Simulation summary

PBEsol0+SOC gives monoclinic In2TlRbI4 (P2/m) a bulk modulus of 16 GPa.

LDA predicts that a 2D form of monoclinic Ta2Hf2S3Se5 (Pm) (1-layer-thick film) (remark: doubtful) has a work function of 5.39 eV.